HSE predicts that TiGa2Al3 [P-4m2] has a density of states within about 0.2 eV of the Fermi level of 0.263 states/eV per atom. DFT-LDA gives TiIr2In [I4/mmm] a density of states within about 0.2 eV of the Fermi level of 0.289 states/eV per atom and a mean Fermi velocity of 6.948 10⁵ m/s. LDA (VWN) predicts that Co4Zn [I4/m] has a density of states within about 0.2 eV of the Fermi level of 1.258 states/eV per atom, a spin polarisation near the Fermi level of -67.70 % and a largest spin moment on one atom of 1.521 μB. revTPSS predicts that VMoN [P31m] (using the TiMoN cell parameters) has a density of states within about 0.2 eV of the Fermi level of 0.827 states/eV per atom. HSE gives Ti4C5 [I4/m] (using the Ti4N5 cell parameters) a density of states within about 0.2 eV of the Fermi level of 0.292 states/eV per atom. r²SCAN predicts that ScTiInAl [I4/mmm] has a density of states within about 0.2 eV of the Fermi level of 0.416 states/eV per atom, a spin polarisation near the Fermi level of 31.39 % and a largest spin moment on one atom of 1.269 μB. r²SCAN+SOC predicts that Pb4HgS3Se2 [I4mm] has a density of states within about 0.2 eV of the Fermi level of 0.050 states/eV per atom. r²SCAN predicts that MgY2Cu [P4mm] has a density of states within about 0.2 eV of the Fermi level of 1.235 states/eV per atom, a mean Fermi velocity of 3.185 10⁵ m/s, a Drude plasma energy (mean over directions) of 4.277 eV, a Drude plasma energy (in the basal plane) of 4.206 eV, a Drude plasma energy (along c) of 4.417 eV and a resistivity times mean free path, ρλ (mean over directions) of 10.26 10⁻¹⁶ Ω m².